At the r2SCAN+rVV10 level, the interface between Au (001) and TiC (001) shows a separation work of 2.15 J m-2, a min(W_sep, 2γ_metal) of 2.15 J m-2, an equilibrium contact angle of 57.0 ° and an interface distance d_int of 2.20 angstrom.
At the r2SCAN+rVV10 with HSE06 band edges level, the interface between Ni (111) and CaWO₄ (001) shows an Ec − EF at the interface of 1.52 eV.
At the r2SCAN+rVV10 level, the Nb (110)/1L α-In₂Se₃ (octahedral In down) contact (remark: the sheet didn't stay whole) shows a rigid work of separation of 5.86 J m-2, a vertical distance between the monolayer and the surface of 1.93 angstrom, a WF of the contact of 4.70 eV and a vacuum level change (sheet-covered minus bare surface) of 0.0396 eV.
In the lab, the interface of Ge with AlAs shows a conduction band offset of 0.55 eV (AlAs's edge is the higher, 300 K). At the HSE06 with spin–orbit coupling level, the Ge–AlAs heterointerface on a (110) AlAs substrate (remark: this method failed a lab check: barrier for electrons) shows a conduction band offset of AlAs with respect to Ge of 0.0476 eV.
According to r2SCAN+rVV10 with HSE06 band edges, half-Heusler YPtSb (110) covered by tetragonal CuAlSe₂ (110) has a valence band offset of CuAlSe₂ with respect to YPtSb of -1.55 eV and a conduction band offset of CuAlSe₂ with respect to YPtSb of 0.122 eV.
At the r2SCAN+rVV10 level, the cubic LuS (100)/orthorhombic Nb₂C (011) interface shows an ideal work of separation (W_sep) of 2.19 J m-2, a shortest interfacial contact distance of 2.35 angstrom and a work function of LuS minus that of Nb₂C of -1.48 eV.
According to r2SCAN+rVV10, the tetragonal Ba₂Nb₅O₉ (001)/6H SiC (101̄0) interface has a shortest interfacial contact distance of 1.68 angstrom and an interfacial dipole of -1.74 eV.
According to r2SCAN+rVV10, the hexagonal AlN (112̄0)/α-SeO₂ (100) interface has an ideal work of separation (W_sep) of 1.04 J m-2, a shortest interfacial contact distance of 1.81 angstrom and an interfacial dipole of -0.550 eV.